1. amorphous InGaZnO4 (cooled at 270 K/ps), O atom (bonded to 1 Ga and 3 Zn; 3.25 Å from the defect) at interstitial H (charge +1; as a hydroxyl; nearest metals Zn at 2.2 Å, Ga at 2.4 Å, Zn at 2.6 Å, Zn at 2.7 Å and In at 2.7 Å): HSE06 on r2SCAN geometries (remark: such values missed their lab check; a learned potential made the glass) quadrupole coupling C_Q of ¹⁷O -3.22 MHz